According to r2SCAN+rVV10, w-AlN:Lu with Lu at 33.3% of cation sites ((0001) film, biaxial strain ε = -2%, one Al32Lu16N48 quasirandom cell, lowest-lying unconstrained +P to −P path found, 48 f.u.) (remark: not checked against measurements) has an activation barrier for ferroelectric switching of 51.8 meV per formula unit.
At the r2SCAN+rVV10 level, O-deficient t-Hf0.5Zr0.5O2 (P42/nmc) with 3.12% of O sites vacant and uncompensated (εxx = εyy = +2% referred to the polar phase's (111) plane, this phase's own lowest-energy orientation, one SQS realization, Hf16Zr16O62) (remark: this method missed its lab check; the tetragonal cell is distorted, and is tetragonal only on average) shows a direction-averaged clamped-strain static permittivity of 35.3, a clamped static out-of-plane κ for a fourfold axis about 55° to the film normal of 35.6, a lowest eigenvalue of the clamped static dielectric tensor of 18.9, a median principal value of the static relative permittivity tensor, constant strain of 41.0 and a largest principal static εr at constant strain of 46.0.